{"compound": "Ca2CdSeO6", "space_group": "Fm-3m", "method": "BEEF-vdW", "calculated smallest direct gap [eV]": 0.409}
{"compound": "B2S2O9", "space_group": "C2", "system": "ε_biax = +1.5% in the (001) plane", "method": "r2SCAN+D3(BJ)", "calculated smallest direct gap [eV]": 7.891}
{"compound": "Ca2Ta2O7", "space_group": "Fd-3m", "system": "+2% biaxial strain in the (001) plane", "method": "AM05", "calculated smallest direct gap [eV]": 2.232}
{"compound": "SrPbSSe", "space_group": "R3m", "method": "DFT-LDA", "calculated smallest direct gap [eV]": 1.540}
{"compound": "SrPb2SnTe3S", "space_group": "Pm", "method": "HSE", "calculated smallest direct gap [eV]": 1.327, "hole effective mass mh* harmonically averaged over directions [m₀]": 0.154}
{"compound": "ordered Hf0.75Zr0.25S2", "space_group": "R-3m", "system": "in the unit cell of Hf3VS8", "method": "HSE06+D3(BJ)", "calculated smallest direct gap [eV]": 1.221}
{"compound": "SrPbH2O2ClBr", "space_group": "P3m1", "system": "uniaxially strained by +0.8% along [11-20]", "method": "MS1", "calculated smallest direct gap [eV]": 4.119}
{"compound": "Zn2OS", "space_group": "I-42d", "method": "SCAN", "calculated smallest direct gap [eV]": 1.666}
{"compound": "Be2Zn5S7", "space_group": "R3m", "system": "+3% biaxial strain in the (0001) plane", "method": "evGW0@r2SCAN", "calculated smallest direct gap [eV]": 4.047}
{"compound": "Ca2ScTaO6", "space_group": "P4/mmm", "system": "in the unit cell of Sr2ScTaO6", "method": "PBEsol0", "calculated smallest direct gap [eV]": 4.128}
{"compound": "Li2TeCl6", "space_group": "P-31m", "system": "+4.5% uniaxial deformation along [1-100], cell otherwise fixed", "method": "rev-vdW-DF2", "calculated smallest direct gap [eV]": 2.577}
{"compound": "PbZn3Se2Te2", "space_group": "Pmm2", "method": "HSE", "calculated smallest direct gap [eV]": 2.005}
{"compound": "NaLaIn2Cl6", "space_group": "R3", "method": "HSE", "calculated smallest direct gap [eV]": 4.738}
{"compound": "Na4K2I5Cl", "space_group": "C2/m", "system": "strained +2.4% in shear between [010] and [001]", "method": "DSH", "remark": "doubtful: the differences between the cells may be largely numerical noise or rounding", "calculated smallest direct gap [eV]": 5.889}
{"compound": "monoclinic ScOF", "space_group": "P21/c", "system": "+2% biaxial strain in the (001) plane", "method": "HSE", "calculated smallest direct gap [eV]": 6.244}
{"compound": "ordered In0.6Al0.4P0.2Sb0.8", "space_group": "C2", "system": "ε_biax = +1.5% in the (001) plane", "method": "WC", "calculated smallest direct gap [eV]": 0.277}
{"compound": "HfPtS4", "space_group": "P1", "method": "HSE06+D3(BJ)", "calculated smallest direct gap [eV]": 1.790}
{"compound": "MgIn2O4", "space_group": "Cmce", "method": "HSE", "calculated smallest direct gap [eV]": 2.263, "hole effective mass mh* harmonically averaged over directions [m₀]": 0.856}
{"compound": "ordered W0.5Mo0.5S1.5Se0.5", "system": "2D sheet, -1% in-plane uniaxial strain perpendicular to the shortest lattice vector", "method": "GW (G0W0 from r2SCAN)", "calculated smallest direct gap [eV]": 2.656}
{"compound": "TiO2(B)", "space_group": "C2/m", "system": "uniaxially strained by -1% along [100]", "method": "GGA-PBEsol", "calculated smallest direct gap [eV]": 2.975, "expt.": "unstrained TiO2 (anatase, I41/amd): smallest direct gap 3.5 eV"}
{"compound": "SrZrO3", "space_group": "Cmcm", "system": "+5.4% shear strain between [100] and [001]", "method": "GGA-PBEsol", "calculated smallest direct gap [eV]": 3.483}
{"compound": "NaC", "space_group": "I41/acd", "method": "HSE", "calculated smallest direct gap [eV]": 4.766}
{"compound": "C4Cl4S3", "space_group": "P-1", "system": "under an applied pressure of 3 GPa", "method": "HSE06+D3(BJ)", "calculated smallest direct gap [eV]": 2.900, "hole effective mass mh* harmonically averaged over directions [m₀]": 3.461}
{"compound": "HfSTe", "space_group": "P21/m", "method": "HSE", "calculated smallest direct gap [eV]": 0.711}